| Crystal | Case | Method | Remark | Result |
|---|---|---|---|---|
| clean hexagonal La2O3(0001) slab | ordered monolayer of the carboxylic acid C13H26O2 (R-COOH → RCOO* + H*, R = dodecyl, H* on a surface anion) | optB88-vdW on rev-vdW-DF2 geometries | not checked against measurements; a small difference, which magnifies errors; at one density or more, includes a rearrangement of the surface | reaction energy per added molecule (on going from 2.99 to 3.74 per nm², negative if favourable) -3.9 eV; reaction energy per added molecule (on going from 3.74 to 4.99 per nm², negative if favourable) -1.8 eV |
| α-cristobalite SiO2(101) with 4.9 single silanols per nm² | N atom (in a molecule with no bond to the surface; bonded to 2 C and Si; accepting an H bond from O; one of 2 alike) of intact adsorbed SiH2(NMe2)2, coverage 0.61 per nm² | PBEsol ΔSCF on r²SCAN+rVV10 geometries | its lab check passed, but had no case like this | core-level N 1s binding energy (from the vacuum level of the adsorbate-free surface, calibrated to one measured line) 404.82 eV |
| MgF2(110) | reaction Mg(OCH3)2* → Mg vacancy + Mg(OCH3)2(g) at a top Mg atom (originally bonded to 5 F), 1.58 nm² cell | r²SCAN+rVV10 | not checked against measurements; a state may be metastable | desorption energy of the etch product 6.20 eV |
| non-crystalline In–Ga–Zn oxide with [In]:[Ga]:[Zn] = 1:3:2 | O atom (bonded to 1 In, 2 Ga and 1 Zn; 3.97 Å from the defect) at interstitial H (charge -1; as a hydroxyl; nearest metals Zn at 2.4 Å, Ga at 2.4 Å, In at 2.7 Å, Zn at 2.8 Å and Zn at 2.8 Å) | r2SCAN | such values missed their lab check; a learned potential made the glass; metals trap two of the electrons, and in HSE06 such forms are almost never as stable as charge +1 | quadrupole coupling C_Q of ¹⁷O -2.05 MHz; field-gradient asymmetry η 0.39 |